Simulation summary

crystal	case	method	remark	result
gaseous In(OMe)	name: methoxoindium	r²SCAN-D4//ωB97X-D3(BJ)	not checked against measurements	vertical ionization energy 8.54 eV; adiabatic IP 8.24 eV
AlEt3 adsorbed on hydroxylated rutile SnO2(110), with 4.7 terminal OH and 4.7 bridging OH per nm²	intact molecule, surface coverage 0.78 nm^-2	r²SCAN+rVV10	the gap nearly closes, so it's sensitive to the cell and method; at best metastable, as a reacted form is lower in r2SCAN+rVV10	adsorbate net charge from Bader analysis 0.14 e; change in vacuum level on adsorption 0.33 eV
polar orthorhombic (Pca21) HfO2 with Y on 12.5% of the cation sites and compensating vacancies on 3.12% of the O sites	(111) thin film under 0% epitaxial strain, equal biaxial, one Hf28Y4O62 SQS supercell, single-domain, Cartesian 1 along the longest lattice vector of the polar cell, 3 along +P with fluorite as the zero of polarization	DFT (r2SCAN)	not checked against measurements	piezoelectric strain coefficient d33,f of a clamped thin film, normal to the film plane -0.63 pm/V
H_i defect in amorphous In-Ga-Zn oxide, cation ratio In:Ga:Zn = 10:1:1	averaged over samples	hybrid DFT (HSE06)	a learned potential made the glass; the activation energy is too high, to judge by measurements	activation energy for long-range migration out of the deepest trap site, charge +1 1.54 eV